First-principles data

crystal	space group	case	functional	remark	result
orthorhombic FeCoPdAu	Pmmm	[001]–[100] shear strain: +4.5%	DFT (PBE)	-	density of states N(E) averaged over approximately EF ± 0.2 eV 0.824 states/eV per atom; average vF 3.146 10⁵ m/s; spin polarization near EF -68.83 %; max. atomic spin moment ms 3.023 μB
trigonal Te	P3_121	ε = +2.25% along [1-100], all other strain components zero	DFT (PBEsol)	-	energy relative to the unstrained structure 2.372 meV atom⁻¹; stress along the uniaxial loading direction (positive for tension) 1.036 GPa
GeBiSbTe4	-	sheet, +3% uniaxial strain along a shortest lattice vector, other dimensions held	DFT (PBE)	-	ionization potential 5.14 eV
monoclinic ZrPdTe2S2	P2/m	-	DFT (r2SCAN)	-	cell volume per atom 24.2 Å³/atom
Nb2Co3Si Laves phase	-	-	DFT (PBE)	-	max. atomic spin moment ms 0.000 μB
tetragonal TlAlSb2	P-4m2	[100]–[001] shear strain: +3%	DFT (PBEsol)	-	average nearest-neighbor distance 2.724 angstrom; smallest first-neighbour distance of thallium 2.842 angstrom; first-shell Tl bond distance (max.) 2.867 angstrom
orthorhombic RbMn2F7	Cmmm	-	PBE+U	-	cell volume per atom 15.2 Å³/atom
monoclinic NiAgCu2	P2	-	DFT (r2SCAN)	-	density of states N(E) averaged over approximately EF ± 0.2 eV 0.481 states/eV per atom
tetragonal FeMn3PtNi3	P-4m2	-	DFT (PBE)	-	density of states N(E) averaged over approximately EF ± 0.2 eV 0.768 states/eV per atom; spin polarization near EF -7.11 %; max. atomic spin moment ms 3.281 μB
orthorhombic Ti2PtNiSi2	Pmn2_1	-	BLYP	-	cell volume per atom 14.9 Å³/atom
hexagonal TaNbMo2Co12	P-6m2	-	DFT (PBE)	-	a-axis lattice constant 5.132 angstrom; unit-cell edge length c 8.235 angstrom; crystallographic density Dx 10.37 g cm⁻³; average nearest-neighbor distance 2.489 angstrom; smallest first-neighbour distance of tantalum 2.566 angstrom; first-shell Ta bond distance (max.) 2.583 angstrom
cubic Ca2LiGe	F-43m	-	DFT (r2SCAN)	-	crystallographic density Dx 2.781 g cm⁻³; average nearest-neighbor distance 3.140 angstrom; a-axis lattice constant 7.252 angstrom; average distance from the Ca site to its 8 nearest neighbors 3.140 angstrom
PtZrSSe3	-	two-dimensional structure	HSE06@PBE	-	calculated band gap 1.22 eV
monoclinic IrNi3Si4	Pm	-	rSCAN	-	density of states N(E) averaged over approximately EF ± 0.2 eV 0.253 states/eV per atom
orthorhombic CuSn3O4	Fmm2	-	rev-vdW-DF2	doubtful	electron band mass 0.83 m_e
α-Ti	P6_3/mmc	under uniaxial strain of +0.5% in the [1-100] direction	MEAM (force field)	-	wavenumber of the lowest-lying optical phonon at the Brillouin zone centre (negative if imaginary) 170.5 cm-1
hexagonal YAlN2	P-6m2	-	LAK	-	calculated band gap 0.98 eV
HfWZr2Si4	Pm	-1% uniaxial strain along [010]	DFT (PBE)	-	density of states N(E) averaged over approximately EF ± 0.2 eV 0.446 states/eV per atom
CdMn5Se6	C2/m	on the lattice of CdMn5Te6	DFT (PBE)	-	density of states N(E) averaged over approximately EF ± 0.4 eV 0.546 states/eV per atom; spin polarization near EF 24.14 %; max. atomic spin moment ms 4.056 μB
rhombohedral BiRuFe2O6	R3	[0001]–[1-100] shear strain: +3.6%	DFT (PBE)	-	magnetization M 0.10 μ_B/atom
tetragonal Sc2InYN4	P4/mmm	-	DFT (PBEsol)	-	wavenumber of the lowest-lying optical phonon at the Brillouin zone centre (negative if imaginary) 99.36 cm-1
SnSeTe	-	two-dimensional structure, fixed MoSeTe cell	PW91	-	density of states N(E) averaged over approximately EF ± 0.2 eV 0.489 states/eV per atom
In2TeSe	-	two-dimensional structure	rSCAN	doubtful	ionization potential 5.78 eV
CsBaClBr2	P4/mmm	on the lattice of CsPbClBr2	hybrid DFT (HSE06)	-	calculated direct band gap 5.553 eV
Ga3AlB2N6	Amm2	-	vdW-DF	-	calculated direct band gap 2.378 eV
ZrHfSiO6	P2	at 1 GPa	DFT (r2SCAN)	-	calculated direct band gap 5.367 eV
tetragonal Al3PAs2	I-4m2	-	HSE06@PBE	-	calculated band gap 2.15 eV
rhombohedral Ta3Co8Al	R3m	P = 10 GPa	DFT (PBE)	-	a-axis lattice constant 4.672 angstrom; unit-cell edge length c 22.89 angstrom; crystallographic density Dx 11.99 g cm⁻³; average nearest-neighbor distance 2.448 angstrom; smallest first-neighbour distance of cobalt 2.318 angstrom; first-shell Co bond distance (max.) 2.354 angstrom
rock-salt LaSb	Fm-3m	-	MS2	-	density of states N(E) averaged over approximately EF ± 0.2 eV 0.127 states/eV per atom
orthorhombic CsGeBr2I	Amm2	-	DFT (PBEsol)	-	heat of formation -1.18 eV per atom
tetragonal Ti2NbCN2	I4mm	fixed Hf2NbCN2 cell	DFT (PBEsol)	-	density of states N(E) averaged over approximately EF ± 0.2 eV 0.382 states/eV per atom; polarization-averaged intraband plasma energy 6.085 eV; basal-plane Drude plasma energy ħω_p 7.088 eV; ħω_p,c 3.255 eV; direction-averaged ρλ 8.795 10⁻¹⁶ Ω m²; bulk resistivity × MFP, basal plane 6.690 10⁻¹⁶ Ω m²
Zn2SSe	P3m1	-3.6% biaxial strain in the (0001) plane	DFT (PBEsol)	-	electron band mass 0.14 m_e